Crystal & Space group & System & Functional & Remark & Result \\
\hline
fifth transition state in the aqueous cleavage of the Si-O bond of SiF3-OHf(OH)3 (a cluster model of a silicate of Hf) by water (helped by H3PO4) & - & 3 further explicit waters, etchant at 1 mol/L, associative path; at this point: Si-O breaks & ωB97M-V/SMD//B3LYP-D4 & - & Wiberg bond index of the Si–O bond to the leaving group 0.15; IAO-derived charge of the silicon center 1.98 e; leaving-oxygen IAO charge -0.82 e \\
monoclinic ZrO2 & P21/c & Nb on Zr's site next to Sc on Zr's site, charge +1, spin 1/2, about C1 symmetry, nucleus: Zr with 7 O at 2.04 to 2.27 Å, 2.18 Å from the atom with the most spin & PBEsol on HSE06 geometries & a lower, rearranged state exists; the isotropic part lacks core polarization & ⁹¹Zr dipolar hyperfine term T (A∥ = a_iso + 2T) 0.22 MHz \\
NH₂-functionalized Si(100)-(2×1) with one NH₂/H pair on each dimer, identically oriented throughout the row & - & reaction N-H* + Sn(NMe2)4 → N-Sn(NMe2)3* + HNMe2 (first ligand exchange), cell area 1.18 nm² & r²SCAN+rVV10 & its k-points omit Γ, so the gap may be too wide & vacuum-referenced LUMO level of the slab after the step and desorption of any gaseous product -2.51 eV \\
Ag at the (213̄1) TB in hcp Ru & - & 1 solute atom per 0.93 nm² & PBEsol & the same calculation in r2SCAN missed its lab check & minimum segregation energy over all sites, relative to a substitutional site in bulk Ru (negative if bound) -0.90 eV \\
interstitial H near the Al₂SiO₅/GaN(0001) interface & - & z = 5.0 Å into the a-Al₂SiO₅ from interface 1, GaN Ga face (0001) against amorphous Al₂SiO₅, coordination 1 O (q = +1) and 1 Si (q = -1) & HSE06 & one site in one model; the H stays a proton, with its electrons on the stack's own atoms; this method missed its lab check & effective Hubbard correlation energy U of the defect at charge 0 -4.22 eV \\
organosilicate glass (SiCOH) with CH2 as a quarter of its bridges (modelled as Si32C16O48H32) & - & reaction Si-C + H2S → Si-SH + H-C of one molecule with one Si-C bond, at one 1.84 Å bond picked as typical, with the attacked Si bonded to 3 O and 1 C, and the leaving C to 2 H and 2 Si at angles of 110°, 110° and 110° to the bond & PBE0-D3(BJ) on r²SCAN+rVV10 geometries & the same calculation in r2SCAN+rVV10 missed its lab check on reaction energies; the glass is a bond-switching model & ΔE_rxn (vs. free molecule + empty glass, negative = favourable) 0.69 eV \\
ZrB₂ & P6/mmm & Au diffusing interstitially & r2SCAN & - & QTAIM (Bader) net atomic charge of Au at the saddle point -1.31 e; magnetic moment of Au at the transition state 0 μB; V_rel (saddle point) 32.1 Å^3; d_min(Au-B) at the TS 1.86 Å; d_min(Au-Zr) at the TS 2.40 Å \\
clean θ-TaN(0001) (Ta-terminated) & - & ordered monolayer of the carboxylic acid C13H26O2 (R-COOH → RCOO* + ½ H2, R = dodecyl), molecules packed at 3.84 per nm², 2 to a cell & rev-vdW-DF2 & this kind of calculation missed its lab check; such changes were mostly too negative; a carboxylate has bent over, and binds through its carbon too & WF shift vs. uncoated substrate -2.35 eV \\
atomic hydrogen overlayer on the rhodium (100) surface & - & supercell area of 1.16 nm² & rev-vdW-DF2 & - & work function at an adsorbate density of 0.9 nm⁻² 5.41 eV; mean atoms-in-molecules (Bader) net charge per adsorbate at 0.9 per square nanometre -0.16 e; work function at an adsorbate density of 2.6 nm⁻² 5.47 eV; mean atoms-in-molecules (Bader) net charge per adsorbate at 2.6 per square nanometre -0.15 e; work function at an adsorbate density of 5.2 nm⁻² 5.56 eV; mean atoms-in-molecules (Bader) net charge per adsorbate at 5.2 per square nanometre -0.14 e \\
the aqueous cleavage of the Si-O bond of Si(OH)F2-OH by H2PO4⁻ & - & 3 further explicit waters, etchant at 1 mol/L, associative path & ωB97M-V/SMD//B3LYP-D4 & this method missed its lab check & electronic energy of the post-reactive complex measured from the reactants at infinite separation -51.0 kJ/mol \\
gaseous CF3C≡CH & - & name: 3,3,3-trifluoropropyne & binary-encounter-Bethe (BEB) theory on G0W0 levels//ωB97X-D3(BJ) & not checked against measurements & electron-impact ionisation rate coefficient for Maxwellian electrons at kT = 2 eV 6.1e-17 m³/s; electron-impact ionisation rate coefficient for Maxwellian electrons at kT = 3 eV 7.1e-16 m³/s; electron-impact ionisation rate coefficient for Maxwellian electrons at kT = 5 eV 6.2e-15 m³/s; electron-impact ionisation rate coefficient for Maxwellian electrons at kT = 10 eV 4.2e-14 m³/s \\
amorphous SiO₂ surface with 4.1 OH groups per nm² & - & band of the bend of OH bonded to Si (mixed with the Si-O stretch of OH bonded to Si; the lower in wavenumber of 2 such; one mode per cell) at the reacting site after the step O-H* + O-Hf(OH)3* → (O)2Hf(OH)2* + H2O (earlier: HfCl4 binds at O-H and loses Cl as HCl, then H2O replaces the grafted group's Cl with OH, releasing HCl (three times)), 1.5 nm² surface cell & PBEsol & not checked against measurements; one small patch, and a learned potential made the glass; the product may have lower forms & I_IR per cell (E ⊥ surface) 1.0 km/mol \\
rutile GeO₂ & P4₂/mnm & Ir on the Ge site (Ir(Ge)), μ_tot(q = 0) = 1 μB, μ_tot(q = -1) = 0 μB & HISS & - & generalised configuration coordinate offset ΔQ between the 0 and -1 charge states 0.82 amu^½ Å; largest shift in atomic position between the relaxed 0 and -1 charge states 0.06 Å \\
H₂_ad → 2 H_ad on Mo(321) with a preadsorbed Cl layer of 7.2 atoms nm⁻² & - & supercell area of 1.11 nm² & harmonic transition-state theory on optB88-vdW//rev-vdW-DF2 & the same calculation in rev-vdW-DF2 missed its lab check on clean surfaces' barriers & log10 of the forward rate constant in s⁻¹ at 200 °C 12.3; log10 of the forward rate constant in s⁻¹ at 300 °C 12.4; log10 of the forward rate constant in s⁻¹ at 400 °C 12.5; log10(k_rev/s⁻¹) at 300 °C, per site at unit coverages 5.4; log10 of the unblocked reaction probability per gas-surface encounter at 300 °C (no blocking by the layer) -1.1 \\
the aqueous conversion of [CrO2(C3H3O4)(OH)] (tetrahedral, singlet, ligand bound by 1 carboxyl O, protonated at carboxyl O) to [CrO3(C3H4O4)] (tetrahedral, singlet, ligand bound by 1 carboxyl O, protonated at carboxyl O ×2) & - & balanced by liquid water; ligand, in any protonation state: malonate & r²SCAN-D4/SMD//B3LYP-D4 with no outer waters & not checked against measurements & ΔG°(25 °C) 10.5 kJ/mol \\
a-InZnO (In:Zn = 2:1) & - & O atom (neighbours In at 2.12 Å (which has 5 O), In at 2.15 Å (6 O), In at 2.39 Å (6 O), In at 2.40 Å (6 O)), quenched sample no. 2, free of defects, convolved with a 1 eV broadening function, energies calibrated on the observed peak of ZnO & r²SCAN with half a core hole & such values missed their lab check; a learned potential made the glass & O K-edge absorption onset at a cross section of 0.25 Mb 531.22 eV; centre of gravity of the oxygen K-edge X-ray absorption spectrum over 528–548 eV 537.74 eV; O K-edge XAS peak position (1st of 2 peaks) 533.2 eV; O K-edge absorption peak energy (2nd of 2 peaks) 539.4 eV \\